DFT results

tetragonal Y5AgZn4 (space group P4/mmm) by r²SCAN → shear modulus 35.5 GPa, Young's modulus 90.4 GPa, Poisson's ratio ν 0.27, ρ 5.91 g/cc, bulk modulus of elasticity 66.7 GPa, universal elastic anisotropy index 0.41
cubic LaCr2Al20 (space group Fd-3m) by r²SCAN → elastic constant C11 168 GPa, elastic constant C12 51.4 GPa, elastic constant C44 64.3 GPa
monoclinic Sr2CePuO6 (space group P21/c) by r²SCAN+U → cell volume per atom 15.8 Å^3/atom
SrZnCl4 (space group I41/a) by r²SCAN+rVV10 → average Bader charge of Sr 1.65 e, average Bader charge of Zn 1.21 e, average Bader charge of Cl -0.72 e
half-Heusler TiIrSb by r²SCAN → cell volume per atom 19.3 Å^3/atom
hexagonal La2Rh7 (space group P63/mmc) by r²SCAN → La 5d contribution to N(E_F) in states per eV per La atom 0.31, La 4f contribution to N(E_F) in states per eV per La atom 0.054, Rh 4d contribution to N(E_F) in states per eV per Rh atom 1.01
orthorhombic C5H9GdN2O8 (space group C2221) by r²SCAN+rVV10 → ρ 2.43 g/cc
CsKCaI4 (space group I4mm) by r²SCAN+rVV10 → nearest-neighbour Ca–I distance 3.02 Å, nearest-neighbour K–I distance 3.53 Å, nearest-neighbour Cs–I distance 3.64 Å